An O atom (neighbours Zn at 1.89 Å (which has 4 O), In at 2.14 Å (6 O), Zn at 2.20 Å (5 O), In at 2.21 Å (6 O)) in InGaZnO$_4$ with an amorphous structure (non-defective cell, melt-quench realization 3, spectrum broadened by 1 eV, photon energies calibrated using the experimental ZnO peak) was studied in r²SCAN with half a core hole (remark: such values missed their lab check; a learned potential made the glass), where its oxygen K-edge photoabsorption onset (defined by σ reaching 0.25 Mb) equals 531.52 eV, its center of mass of the O K-edge XAS spectrum between 528 and 548 eV equals 538.58 eV, its oxygen K-edge absorption peak energy (1st of 4 peaks) equals 533.9 eV, its energy of the 2nd of 4 maxima in the oxygen K-edge X-ray absorption spectrum equals 536.4 eV, its E$_{peak}$ (O K-edge absorption, peak 3 of 4) equals 538.0 eV and its O K-edge XAS peak position (4th of 4 peaks) equals 540.9 eV.